alpha-Al2O3 in R-3c, Ga_Al defect, charge -1, spin 1/2, about C3 symmetry by hybrid DFT (HSE06) (remark: this charge is never the stable one) -> net spin magnetization summed over all Al sites 0.03 electrons, net spin magnetization summed over all Ga sites 0.44 electrons, net spin magnetization summed over all O sites 0.53 electrons